First-principles data

* gallium nitride (GaN), H_i-Li_Ga complex, charge state -1: DFT-r2SCAN (remark: such values missed their lab check) initial-state N 1s binding-energy shift from the perfect crystal (one atom 1.9 Å from the defect's centre) 0.05 eV, initial-state N 1s binding-energy shift from the perfect crystal (mean over 3 atoms 2.1 Å from the defect's centre) -1.40 eV, initial-state N 1s binding-energy shift from the perfect crystal (one atom 3.4 Å from the defect's centre) -0.37 eV
* amorphous-phase SiO2, θ(F) = 4.1 nm⁻², ligand transfer F* + Si(CH3)3(NMe2) → NMe2* + SiF(CH3)3, which hands NMe2 to a top Si atom (originally bonded to 3 O and 1 F), lateral cell area of 1.45 nm²: ωB97M-V//r2SCAN+rVV10 (remark: r2SCAN+rVV10 missed its lab check on barriers; a higher saddle may lie on the way; one patch of a glass that a learned potential made; the surface is metastable, as it has a lower form) activation barrier (from the adsorbed state) 1.08 eV, transition-state energy (relative to the separated reactants) 0.50 eV, reverse barrier (from the adsorbed products) 1.11 eV, overall barrier (largest rise from any state to a later one, desorption included) 1.08 eV